crystal  space group  case  method  result
In5P3As2  Cm  -  PET-MAD-S 1.6 (machine-learned potential)  Debye temperature ΘD from the average sound velocity 259.1 K
rock-salt NSc  No. 225  (001) surface plane, 13.4 Å slab  DFT (PBEsol)  surface formation energy 1.35 J m⁻²